1. C1 Hf1 (P6$_3$mc, #186), -1.5% biaxial strain in the (0001) plane: r2SCAN total energy per atom referenced to zero strain 3.939 meV per atom, mean biaxial stress (tension positive) -2.802 GPa
2. 1T-CrSe$_2$, -0.75% biaxial strain in the (0001) plane: LDA V/N 18 Å^3/atom
3. GeSiN2O (Cc), +1.5% biaxial strain in the (100) plane: PET-OMAD-S (machine-learned potential) total energy per atom referenced to zero strain 4.723 meV per atom, mean biaxial stress (tension positive) 3.734 GPa
4. C6 Co1 V9 (I4/m, #87): PBE formation enthalpy -0.3 eV per atom
5. Cs2Sr8Si3S5 (Fmm2): MACE-MPA-0 (machine-learned potential) (remark: without LO-TO splitting) ω$_{max}$(Γ) 366 1/cm
6. ordered Mg$_{0.375}$Zn$_{0.625}$S$_{0.875}$Se$_{0.125}$ (P3m1, #156), +1% biaxial strain in the (11-20) plane: PET-OMat-S (machine-learned potential) total energy per atom referenced to zero strain 1.413 meV per atom, mean biaxial stress (tension positive) 1.059 GPa
7. As3 Ga2 In1 (Imm2, #44): PBE0 calculated bandgap 1.8 eV
8. Al2 Ga1 N4 Y1 (P3m1, #156): WC calculated min. direct gap 2.086 eV
9. Co1 Ta1 W2 (F$\bar{4}$3m, #216): SevenNet-0 (machine-learned potential) (remark: not the ground state) lowest q = 0 optical phonon frequency ν$_{opt}$ (minus sign if imaginary) 90.52 1/cm
10. Se1 Te1 V1, two-dimensional (2D) nanosheet: HSE06 largest single-site spin moment (m$_{max}$) 1.265 Bohr magnetons
11. Sn1 Ta1 (P$\bar{6}$m2, #187): PBEsol density of electronic states g(E) within roughly 0.4 eV on either side of the Fermi level 1.169 states/eV per atom
12. Nb1 O5 Ta1 (C2/m, #12), C2/m order with 100% unlike pairs: PBE ΔE relative to the C2/m ordered structure (0% unlike pairs) 1.695 meV per atom